First-principles data

crystal, symmetry, theory, result
monoclinic Mg1 S7 Y4, Cm, r2SCAN meta-GGA, energy above hull 24 meV/atom; cohesive energy 5.50 eV/atom; density 3.78 g/cm³
Sr3Sn2Ge2, Immm, r2SCAN meta-GGA, reflectance (450 nm) 46 %; reflectance (550 nm) 36 %; reflectance (633 nm) 32 %; reflectance (650 nm) 31 %
rhombohedral ordered Mg₀.₅Zn₀.₅MnO₃, R3, r2SCAN+U, formation energy -2.11 eV per atom
orthorhombic Mo1 Sn1 V4, Cmmm, r2SCAN meta-GGA, field gradient Vzz (Mo) -10.1 ×10²¹ V/m²; field gradient's asymmetry (Mo) 0.17; quadrupole coupling size (Mo) 5.38 MHz; highest NQR line (Mo) 1.60 MHz; field gradient Vzz (Sn) 1.39 ×10²¹ V/m²; field gradient's asymmetry (Sn) 0.89